Simulation summary

[DFT-PBEsol] SrPb [P4/mmm] (remark: doubtful: the cell and its end members may not have kept one structure): mixing energy relative to Sr and Pb in the Fm-3m structure = -556.0 meV/atom
[DFT-PBE] SrPb3 [Pm-3m]: mixing energy relative to Sr and Pb in the Fm-3m structure = -351.7 meV/atom